First-principles data

We ran rev-vdW-DF2 on ZrCp(NMe2)3 adsorbed on the bare Cu(100) surface (coverage 0.99 per nm², intact) and found that its shortest bond length between an N atom of the adsorbate and an Cu atom of the surface is 2.19 Å.

We ran DFT (r2SCAN) on Co diffusion in the Ru bulk (remark: this method missed its lab check) and found that its activation enthalpy of diffusion, including any defect formation enthalpy is 4.80 eV.

When the reaction Zr-O + NH3 → Zr-NH2 + H-O of one molecule with one Zr-O bond in amorphous ZrSiO4 (at one 2.19 Å bond picked as typical, with the attacked Zr bonded to 7 O, and the leaving O to 1 Si and 2 Zr at angles of 102° and 105° to the bond) is calculated with r2SCAN+rVV10 (remark: this method missed its lab check on reaction energies; a learned potential made the glass; other bonds change too; the search is unsure in glasses with a metal; includes a lasting rearrangement of the glass), the reaction Gibbs energy at 25 °C and 1 bar partial pressure of each gas is 1.11 eV, the reaction Gibbs energy at 400 °C and 1 bar partial pressure of each gas is 1.78 eV and the reaction Gibbs energy at 900 °C and 1 bar partial pressure of each gas is 2.61 eV.

We ran r2SCAN+rVV10 on the band of the symmetric N-C stretch of CH3 bonded to N (2 modes per cell) at the reacting site after the step N-H* + HfCp(NMe2)3 → N-Hf(C5H5)(NMe2)2* + HNMe2 on β-Si3N4(0001) with 6.0 NH2/nm² and 6.0 NH/nm² (1.5 nm² cell) (remark: such values missed their lab check in r2SCAN+rVV10; the product may have lower forms) and found that its harmonic band position averaged over modes with intensities as weights is 968 1/cm and its harmonic frequency with H replaced by D is 836 1/cm.

When N2H4* dissociation to NH2NH* + H* on Br/Mo(321) with 6.3 Br atoms/nm² (1.11 nm² cell) is calculated with RPBE//rev-vdW-DF2 (remark: the barrier may be too high, as the path starts above the reactants' lowest state; any barrier to entering the layer is left out), the E_TS relative to the gas-phase reactant is 0.25 eV.

When solid C7H20BNSi (SMILES [BH3-][N+]1([Si](C)(C)C)CCCC1) (molecular crystal, space group P21/c, 4 formula units per primitive cell) is calculated with r2SCAN-D4//rev-vdW-DF2 (remark: the same calculation in rev-vdW-DF2 missed its lab check on differences between like compounds), the ΔE_sub (static, no vibrations) is 90.4 kJ mol⁻¹, the enthalpy of sublimation at 298 K is 85.6 kJ mol⁻¹ and the D4 contribution to ΔE_sub (static) is 48.9 kJ mol⁻¹.

When K in solid solution in tetragonal MoSi2 in I4/mmm, #139 (rich limits set by the pure elements or spontaneous vacancies, ignoring other compounds) is calculated with DFT (r2SCAN) (remark: this method missed its lab check; may not be converged with the cell's size; this route is in doubt), the Mo-rich equilibrium activation enthalpy of diffusion via V_Si, with its most stable site as the zero of energy is 2.05 eV and the Si-rich equilibrium activation enthalpy of diffusion via V_Si, with its most stable site as the zero of energy is 2.75 eV.

When Rh(EtCp)(cod) adsorbed on Rh(211) precovered with 7.9 NH per nm² (1.78 nm² cell, cod: 1,5-cyclooctadiene) is calculated with rev-vdW-DF2, the longest C-C bond length in the adsorbate is 1.54 Å and the longest rhodium-carbon bond length in the adsorbate is 2.31 Å.

When a Ga atom (bonded to 4 O; 3.27 Å from the defect) at an O vacancy holding one H (charge -1; as H on metal; the missing O was bonded to 3 In and 1 Ga; nearest metals In at 1.9 Å, Ga at 2.1 Å, In at 2.1 Å, In at 2.6 Å and In at 3.3 Å) in non-crystalline In-Ga oxide of metal composition In:Ga = 2:1 is calculated with DFT (r2SCAN) (remark: not checked against measurements; a learned potential made the glass; the structure isn't a minimum in HSE06; it may ionize in a larger cell; metals trap two of the electrons, and in HSE06 such forms are almost never as stable as charge +1; without the cell's charged background, about 0.2 eV higher per unit of positive charge; with the core hole its sign may differ), the initial-state Ga 1s core-level binding energy shift relative to the Ga average in the defect-free film is -0.18 eV and the Ga 1s binding energy shift in the initial-state approximation, relative to the same atom without the defect is -0.29 eV.

We ran r2SCAN+rVV10 on a nonpolar o-phase (Pbcn) HfO2 (111) film with 5 layers of metal ions and vacuum on both sides (indexed on a 4.9 × 5.7 × 5.2 Å cell, at -3% biaxial strain, bare) (remark: not checked against measurements; it may have no barrier to the lower form; only metastable) and found that its average Bader charge per cation in cation layer 1 from the higher-E_vac surface is 2.61 e, its average Bader charge per cation in cation layer 2 from the higher-E_vac surface is 2.66 e, its average Bader charge per cation in cation layer 3 from the higher-E_vac surface is 2.66 e, its average Bader charge per cation in cation layer 4 from the higher-E_vac surface is 2.66 e and its average Bader charge per cation in cation layer 5 from the higher-E_vac surface is 2.62 e.

We ran DD-r2SCAN on the magnesium-vacancy pair (Mg(In)–V(In)) in bixbyite In2O3 (on the In site with 6 O neighbours at a mean 2.18 Å and the In site with 6 O neighbours at a mean 2.19 Å, net spin 2 μB at charge 0 and 1 μB at charge -1) and found that its (0/-) acceptor level above the valence band is 2.04 eV and its (0/-) acceptor level below the conduction band is 1.48 eV.

When Sn migration by the vacancy mechanism in Ti3SiC2 in P63/mmc (on Si's site, paired with a vacancy of Si) is calculated with DFT (r2SCAN) (remark: this method missed its lab check), the activation energy of diffusion at a fixed vacancy concentration is 0.80 eV.

We ran G0W0@ωB97X-D3(BJ)//ωB97X-D3(BJ) on gaseous Ti(GeH3)Cl3 (name: trichloro(germyl)titanium) (remark: not checked against measurements) and found that its negative of the energy of occupied level 1 relative to vacuum, counted from the highest, degenerate levels grouped is 9.7 eV, its negative of the energy of occupied level 2 relative to vacuum, counted from the highest, degenerate levels grouped is 11.9 eV, its negative of the energy of occupied level 3 relative to vacuum, counted from the highest, degenerate levels grouped is 12.1 eV, its negative of the energy of occupied level 4 relative to vacuum, counted from the highest, degenerate levels grouped is 12.6 eV, its negative of the energy of occupied level 5 relative to vacuum, counted from the highest, degenerate levels grouped is 12.8 eV and its negative of the energy of occupied level 6 relative to vacuum, counted from the highest, degenerate levels grouped is 13.4 eV.

When an In atom (bonded to 6 O at 2.10 to 2.52 Å) in non-crystalline In-Zn oxide of metal composition In:Zn = 1:3 (defect-free, quenched sample 5) is calculated with HSE06 on r2SCAN geometries (remark: such values missed their lab check, which had only other elements; a learned potential made the glass), the quadrupole coupling constant C_Q of ¹¹⁵In is 122 MHz.

We ran B3LYP-D4/C-PCM on the third transition state in the aqueous cleavage of the Si-O bond of Si(OSiH3)3-OH (a cluster model of SiO2) by water (helped by NH3) (3 further explicit waters, etchant at 1 mol/L, associative path; at this point: H transfer) and found that its Si-O bond distance (bond to the leaving group) is 1.904 Å and its imaginary frequency magnitude is 554 1/cm.

When a 6-atom niobium nucleus on the surface of monolayer WSe2 (lowest form found, unreacted with the surface) is calculated with DFT (PBEsol) (remark: the same calculation in r2SCAN+rVV10 missed its lab check; the intact adatom is only metastable; the program warned about an electronic state), the ΔE for detaching one adatom to infinite separation on the surface is 3.87 eV.

When an O atom (bonded to 3 In and 1 Zn; 3.36 Å from the defect) at an O vacancy (charge +2; the missing O was bonded to 3 In; nearest metals In at 1.9 Å, In at 2.0 Å, In at 2.2 Å, In at 3.7 Å and In at 3.9 Å) in non-crystalline In-Zn oxide of metal composition In:Zn = 5:1 is calculated with HSE06 on r2SCAN geometries (remark: such values missed their lab check; a learned potential made the glass), the ¹⁷O quadrupolar coupling constant C_Q is -2.66 MHz.

When an O atom (neighbours Ga at 1.82 Å (which has 4 O), In at 2.11 Å (5 O), In at 2.12 Å (4 O); 2.46 Å from the defect) at an O vacancy with one H 3.0 Å away (charge 0; as H on metal; the missing O was bonded to 1 In, 1 Ga and 1 Zn; the metals nearest to the vacant site are Zn at 1.7 Å, In at 2.1 Å, Ga at 2.5 Å, Zn at 3.2 Å and Zn at 3.5 Å) in a-InGaZnO4 obtained at a quenching rate of 270 K ps⁻¹ is calculated with LAK on r2SCAN geometries (remark: a learned potential made the glass; this form is never the stable one in HSE06), the l = 0 component of the spin population in the atom's PAW augmentation sphere is 0.004 electrons and the p spin population ρ_p inside the atom's PAW sphere is 0.057 electrons.

We ran hybrid DFT (HSE06) on a P vacancy near the interface of Al2O3 on In-terminated InP(001) (7.9 Å into the InP from interface 2, the lower cation-terminated (001) face of InP against Al2O3, at a site bonded to 4 In) (remark: one site in one model; a metastable level; this method missed its lab check; includes rebonding) and found that its ε_vert(+3→+2) − E_VBM(InP) is 0.97 eV, its Franck-Condon shift in the final state of the +3 → +2 charge transition is 0.48 eV, its ε_vert(+2→+3) − E_VBM(InP) is -0.12 eV, its Franck-Condon shift in the final state of the +2 → +3 charge transition is 0.61 eV and its offset ΔQ of the potential energy minima in the configuration coordinate diagram, +3/+2 is 7.5 amu^½ Å.

We ran transition-state theory on RPBE on a single Ir atom adsorbed on Mg(0001) (remark: the same calculation in r2SCAN+rVV10 missed its lab check on barriers; the adatom is metastable, as it's lower once it enters or rearranges the surface; the prefactor is assumed, and may be tenfold off; only a scale, as the barrier is under 3 kT) and found that its single-path rate of place exchange between adatom and surface atom at 250 °C is 8e+11 s⁻¹ and its single-path rate of place exchange between adatom and surface atom at 400 °C is 1.8e+12 s⁻¹.

When the gallium-titanium pair (Ga(Hf)–Ti(Hf)) in ordered Hf0.5Zr0.5O2 in Pc, #7 (an ordered alloy, in its lowest form at each charge) is calculated with DFT (r2SCAN) (remark: the pair may not be bound; its two charges lie on unlike sites or axes; not checked against measurements), the (-/2-) double acceptor level above the valence band is 3.52 eV, the dε(-1/-2)/dP, referenced to the VBM is 18 meV/GPa and the pressure coefficient of the (-1/-2) transition level relative to the conduction band, as depth below the CBM is -5 meV/GPa.

We ran HSE06 (partly with r2SCAN force constants) + T-matrix and Boltzmann transport on vanadium at the indium position in zinc blende InAs (neutral, 2 unpaired electrons, 1e20 defects/cm³) (remark: the same calculation in r2SCAN missed its lab check; leaves out scattering by the defect's spin or reorientation) and found that its κ_ph at T = 200 K is 29.6 W/m-K, its κ_ph at T = 400 K is 15.3 W/m-K and its κ_ph at T = 600 K is 9.89 W/m-K.

We ran DFT (r2SCAN) on nickel substituted on a Si site at the CSL interface between C54-type TiSi2(001) and Si-terminated 3C-SiC(111) (one solute atom per 0.59 nm², matched at 3:7 surface cells, rotated by 10.7°, SiC strained by 1.6% and 1%, with a the shortest axis and c the longest) (remark: not checked against measurements; an idealized interface, with no sites tried inside the SiC) and found that its ΔE_seg for the lowest-energy segregation site, bulk TiSi2 substitutional reference (negative = attractive) is -2.40 eV.

When an orthorhombic (Pca2_1) HfO2(001) ferroelectric capacitor with B-terminated TiB2(0001) electrodes at zero bias (8 cation planes thick, AlB2-type TiB2 strained to fit the film, abrupt single-domain model, polarization counted from cubic fluorite) is calculated with r2SCAN+rVV10 (remark: the same calculation in HSE06 missed its lab check), the hole barrier height for polarization directed toward the interface is 1.85 eV.

We ran TASK on carbon substituting for oxygen near the interface of amorphous SiO2 on amorphous InGaZnO4, model 2 (1.7 Å into the amorphous SiO2 from interface 1) (remark: one site in one model; includes a wider rearrangement of the stack; an unsure charge correction; the same calculation in HSE06 missed its lab check) and found that its (+4/+1) charge transition level above the VBM of amorphous InGaZnO4 is 1.05 eV.

When the fluorine-hafnium pair (F(O)–Hf(Si)) in α-quartz SiO2 in P3_221, #154 (charge 0, spin 1/2, about C1 symmetry, nucleus: Hf with 3 O at 1.91 to 1.92 Å and 1 F at 1.99 Å, part of the defect, 2.94 Å from the atom with the most spin) is calculated with hybrid DFT (HSE06) (remark: this charge is never the stable one), the Voronoi spin population of the atom is 0.149 electrons, the local s-channel spin population (PAW-sphere projection) is 0.004 electrons, the p contribution to the site's PAW-sphere spin magnetisation is 0.010 electrons and the d-orbital spin population in the atom's PAW sphere is 0.046 electrons.

When amorphous Ni60Al15C25 (a-Ni60Al15C25) (melt-quenched, begun with parallel moments) is calculated with DFT (PBEsol) (remark: some light atoms bonded to each other; a learned potential made the glass), the rough Ni-derived fraction of the atom-projected DOS at the Fermi level is 90 %, the rough Al-derived fraction of the atom-projected DOS at the Fermi level is 2 % and the rough C-derived fraction of the atom-projected DOS at the Fermi level is 8 %.

When an O atom (bonded to 2 In and 1 Ga; 2.85 Å from the defect) at an O vacancy holding two H (charge +2; as one H on metal and a hydroxyl; the missing O was bonded to 3 In and 1 Zn; nearest metals In at 2.1 Å, In at 2.3 Å, Zn at 2.3 Å, In at 2.6 Å and Ga at 3.3 Å) in a-InGaZnO (In:Ga:Zn = 4:1:1) is calculated with HSE06 on r2SCAN geometries (remark: such values missed their lab check; a learned potential made the glass), the ¹⁷O quadrupolar coupling constant C_Q is 3.29 MHz.

We ran transition-state theory on HSE06-D3(BJ)//r2SCAN+rVV10 on the reaction H(g) + CH3* → CH4(g) (abstraction by a radical) at a surface C atom at a step's edge on otherwise H-covered 4H-SiC(0001) with bilayer steps (a neighbouring C bears H, 2.62 nm² cell) (remark: r2SCAN+rVV10 missed its lab check on barriers) and found that its decadic logarithm of the rate per available site in 1/s, from the gas phase over the barrier, at 1 Torr and 1100 °C is 1.5, its decadic logarithm of the rate per available site in 1/s, from the gas phase over the barrier, at 1 Torr and 1350 °C is 2.1 and its decadic logarithm of the rate per available site in 1/s, from the gas phase over the barrier, at 1 Torr and 1600 °C is 2.5.

When the reaction Ni(CH2CHCH2)(Cp)* → Ni(cyclo[CCHCHCHCH])(CH2CHCH2)* + H* on Ni/Si-terminated NiSi(111) precovered with 3.5 CH3 per nm² (1.16 nm² cell) is calculated with optB88-vdW//rev-vdW-DF2 (remark: the same calculation in rev-vdW-DF2 missed its lab check on clean surfaces' barriers; the barrier may be far too high, as the path may not begin at the reactant's lowest pose; the layer rearranges into a higher form than its reference, and a lower one may exist), the E_TS relative to the gas-phase reactant is -0.06 eV.

When the band of the bend of OH bonded to Hf and two La (the 3rd highest in wavenumber of 3 such; one mode per cell) at the reacting site before the step O-H* + O-HfCl3* → (O)2HfCl2* + HCl (earlier: HfCl4 binds at O-H and loses Cl as HCl) on hexagonal La2O3(0001) hydroxylated to 10.0 OH groups per nm² (1.2 nm² cell) is calculated with rev-vdW-DF2 (remark: not checked against measurements; one of several forms of this termination), the infrared intensity per cell for polarization perpendicular to the surface is 23 km/mol.

When Ti-substituted NiAl(100) (Al-terminated, one Al → Ti, site depth 5.7 Å) is calculated with r2SCAN+rVV10 on rescaled rev-vdW-DF2 geometries (remark: the same calculation in rev-vdW-DF2 missed its lab check on pure metals; the clean slab may be magnetic), the substitution energy of Ti for Al relative to bulk Ti and bulk Al is 0.60 eV.